Calculated properties

Formula	Symmetry	Case	Theory	Remark	Result
Fe2Al3Si3	P21/c	dilute P solute	r2SCAN	it replaces Si	heat of solution at saturation 1.30 eV; change of volume -2.0 Å³ per solute atom
Cr6CN2	P-31m	dilute Si solute	r2SCAN	it replaces Cr	heat of solution at saturation 1.82 eV; change of volume 0.4 Å³ per solute atom
Zr₃Al₃C₅	P6₃/mmc	isolated Si impurity	r2SCAN	it replaces Al	heat of solution at saturation 0.47 eV; change of volume -2.2 Å³ per solute atom
TaSiAs	P4/nmm	isolated Cr impurity	r2SCAN	it replaces Ta	heat of solution at saturation 0.93 eV; change of volume -3.4 Å³ per solute atom; solute moment 2.3 μB
V₃B₂	P4/mbm	isolated Cu impurity	r2SCAN	it replaces V	heat of solution at saturation 1.20 eV; change of volume -1.3 Å³ per solute atom
Ta₃Al₂C	P4₁32	isolated Cu impurity	r2SCAN	it replaces Al	heat of solution at saturation 0.56 eV; change of volume -2.0 Å³ per solute atom
WCo₇	P6̄m2	isolated Al impurity	r2SCAN	it replaces W	heat of solution at saturation -0.38 eV; change of volume -0.5 Å³ per solute atom; solute moment -0.1 μB
Zr₅Pb₃S	P6₃/mcm	isolated Ca impurity	r2SCAN	it replaces Zr	heat of solution at saturation 0.41 eV; change of volume 7.9 Å³ per solute atom
Zr4BN3	Pm-3m	dilute Nb solute on Zr's site	r2SCAN	-	heat of solution at saturation 0.99 eV; change of volume -3.4 Å³ per solute atom
Fe2Si	P-3m1	dilute As solute	r2SCAN	it replaces Si	heat of solution at saturation 1.18 eV; change of volume 3.4 Å³ per solute atom
Y3Mg7Ru	P63/mmc	dilute Mn solute	r2SCAN	it replaces Mg	heat of solution at saturation 0.36 eV; change of volume -6.4 Å³ per solute atom; solute moment 4.3 μB
Ta₄AlC₃ MAX phase	-	isolated Ga impurity	r2SCAN	it replaces Al	heat of solution at saturation 0.02 eV; change of volume -0.8 Å³ per solute atom
Ta5B6	Cmmm	dilute Mg solute on Ta's site	r2SCAN	-	heat of solution at saturation 0.58 eV; change of volume -0.1 Å³ per solute atom
rutile iridium(IV) oxide	-	isolated P impurity	r2SCAN	it replaces Ir	heat of solution at saturation 2.40 eV; change of volume -9.3 Å³ per solute atom
MoN (molybdenum mononitride)	P6₃/mmc	dilute oxygen substituting for nitrogen (O_N)	r2SCAN	-	heat of solution at saturation 1.48 eV; change of volume 1.1 Å³ per solute atom
D03 TaW₃	-	isolated Si impurity	r2SCAN	it replaces W	heat of solution at saturation 1.87 eV; change of volume -2.2 Å³ per solute atom